Computed values

We ran r2SCAN+U on perovskite CeRhO₃ and found that its maximum on-site magnetic moment is 0.81 Bohr magnetons, its magnetisation μ_0M is 0.19 T, its magnitude of the spin polarization at the Fermi level is 99 % and its energy by which FM order is favored over the best competing order is 7 meV per magnetic atom.
When monoclinic LiCu₃Zr₂O₆ [C2/m] is calculated with DFT (r2SCAN), the density is 5.07 g/cc, the decomposition energy (negative if stable) is 61 meV per atom and the E_coh is 5.75 eV per atom.
We ran hybrid DFT (HSE06) on orthorhombic Be₃SeS₂ [Cmc2₁] and found that its cell volume per atom is 15.2 Å3/atom.
When triclinic Co₈AlTi₃TcSi₁₆O₅₁ [P1] is calculated with r2SCAN+U+rVV10, the density is 2.79 g/cc and the decomposition energy (negative if stable) is 95 meV per atom.
When the monoclinic Pb₂UO₅(100) surface [C2/c] (against: water) is calculated with band alignment (HSE06, as a correction to r2SCAN+rVV10), the CBM energy above the H⁺/H₂ level at pH 7 (HSE06) is 1.10 eV, the E(O₂/H₂O) − E_V (HSE06, pH 7) is 0.78 eV and the minimum HSE06 band-edge margin of the lowest-energy surface for straddling the water redox potentials at neutral pH is 0.78 eV.
When rhombohedral PbCuZn₇Co₁₅S₃₂ [R3m] is calculated with DFT (r2SCAN), the net magnetic moment μ is 0.00 μB/atom.
We ran hybrid DFT (HSE06) on tetragonal AgGaCl₄ (silver tetrachlorogallate) [P4̄2c] and found that its net magnetic moment μ is 0.00 μB/atom.
We ran r2SCAN+rVV10 on orthorhombic Cs₂Sr₃Ti₄O₁₁F₂ [Fmm2] and found that its formation energy per atom is -3.34 eV per atom.
When 4H-GaAs [P63mc] is calculated with DFT (LDA), the density is 5.47 g/cc. Experimentally, GaAs (zincblende, F-43m) has a density of 5.316 g/cm³ (300 K).
We ran DFT (r2SCAN) on the (101) surface of NbIr [P4/mmm] and found that its E_surf is 2.33 J m-2.
We ran DFT (r2SCAN) on orthorhombic KTiON [Pbca] and found that its G is 30 GPa and its modulus of elasticity in tension is 78 GPa.
We ran DFT (r2SCAN) on the rhombohedral TaNb₂AuC₂S(0001) surface [R3m] (remark: on the Au side of (0001), next to Au) and found that its r2SCAN H₂O* dissociation barrier is 1.63 eV, its r2SCAN activation energy for H₂O dissociation from the gas phase is 1.36 eV, its H₂O dissociated-state energy with the fragments next to each other (r2SCAN meta-GGA) is 0.85 eV and its E_TS for H₂O dissociation in r2SCAN is 1.36 eV.
When orthorhombic InBr (indium(I) bromide) [Cmcm] is calculated with optB86b-vdW, the formation energy per atom is -0.70 eV per atom. Measurements on it find a formation enthalpy of -176 kJ/mol (orthorhombic).
When the trigonal Pb₆Zr₁₅N₁₀(0001) surface [P3̄m1] is calculated with DFT (r2SCAN), the non-dissociative H₂O adsorption energy with the r2SCAN functional is -0.10 eV.
We ran DFT (r2SCAN) on hexagonal NiMo₄S₈ [P6₃mc] (elements: metals) and found that its ΔE for the lowest-energy site swap of two unlike atoms is 5.11 eV.
When tetragonal SmOBr (samarium oxybromide) [P4/nmm] is calculated with DD-r2SCANH (remark: 4f levels left out), the offset of the lowest direct gap above the band gap computed with DD-r²SCANH is 0.00 eV.